Computed values

clean Ru(0001) surface, reaction Ru(C6H6)(chd) → C12H13Ru* + H* (by C-H scission; Ru(C6H6)(chd) = (benzene)(1,3-cyclohexadiene)ruthenium) at a full inhibitor layer of butanethiol (bound by BuSH → C4H9S* + ½ H2; 5.7 per nm²), less one molecule per cell,, 1.57 nm² supercell / r²SCAN+rVV10 (remark: not checked against measurements) / ΔE, separated reactants → adsorbed products 0.01 eV
reaction of adsorbed MoI with adsorbed H to give adsorbed Mo and adsorbed HI on the (110) surface of molybdenum / rev-vdW-DF2 (remark: this method puts whole depositions too far uphill) / reaction energy with each species adsorbed separately 2.33 eV